Within DFT (r2SCAN), interstitial O in amorphous InGaZnO4 (at a site where it rests at charge 0 as a peroxide ion, with O bonded to In at 2.24 Å, In at 2.25 Å, In at 2.30 Å, and O bonded to Ga at 2.09 Å, Ga at 2.32 Å) (remark: a learned potential made the glass; not checked against measurements, and a related check on crystals missed; the RPA puts such levels lower in energy; one site in one model) is found to have a (0/2-) level's depth below the conduction band minimum of 0.81 eV.
the reaction Ru(Me-amd)* + H* → Ru* + HMe-amd* on Ru(10-15) (HMe-amd: N,N'-dimethylacetamidine, Me-amd: N,N'-dimethylacetamidinate) was studied in rev-vdW-DF2 (remark: this method missed its lab check; the saddle is only one stage's, and another may be higher; DFT didn't follow the whole path), where its activation barrier with respect to the separately adsorbed reactants equals 1.61 eV.
Within harmonic transition-state theory on rev-vdW-DF2, splitting of chemisorbed SiHI3 into adsorbed SiHI2 and an iodine adatom on Si-terminated C54-type TiSi2(111) (remark: this method missed its lab check on barriers) is found to have a log10(kf/s⁻¹) at 200 °C of 10.4, a log10(kf/s⁻¹) at 300 °C of 10.8, a log10(kf/s⁻¹) at 400 °C of 11.0, a log10 kb (s⁻¹ per site, unit coverages) at 300 °C of 0.5 and a log10 of the reaction probability per gas-surface collision at 300 °C of -1.1.
Interstitial O neighboring interstitial O in alpha-quartz SiO2 (charge 0, spin 1, about C1 symmetry, nucleus: O with 2 Si at 1.62 to 1.63 Å, 3.48 Å from the atom with the most spin) was studied in r2SCAN on HSE06 geometries, where its ¹⁷O NQCC equals -5.57 MHz and its Voronoi atomic spin population ρ equals 0.016 electrons.